Simulation summary

| Compound | Space group | Case | Method | Remark | Magnetic moment [μB per atom] |
|---|---|---|---|---|---|
| cubic perovskite SrNiO3 | - | - | TM | doubtful | 0.20 |
| NiIr7 | Fm-3m | - | PBEsol+SOC | - | 0.22 |
| MoCo5 | P-62m | - | AM05 | - | 0.65 |
| Ba2CoZnO2Se2 | P3m1 | on the lattice of Sr2CoZnO2Se2 | DFT (LDA) | - | 0.36 |
| PrNiB2 | Amm2 | in the PrNiC2 lattice | DFT-PBEsol | - | 0.42 |
| Mn2SnSe4 | Cmmm | - | optB86b-vdW | - | 0.00 |
| NiRhF6 | R-3 | in the ZnRhF6 lattice | hybrid DFT (HSE06) | - | 0.38 |
| CuSiO3 | Pmma | +1% biaxial strain in the (001) plane | vdW-DF-C09 | not the ground state | 0.01 |
| VCo2Zn | I4/mmm | - | DFT (r2SCAN) | - | 0.28 |
| Mn3Pb | Fm-3m | - | DFT (LDA) | not the ground state | 2.50 |
| LaCo2Sn2B | P4/mmm | in the LaCo2Ga2B lattice | optB88-vdW | - | 0.14 |
| SrPbFeBiO6 | F-43m | in the SrPbFeNbO6 lattice | SCAN | - | 0.49 |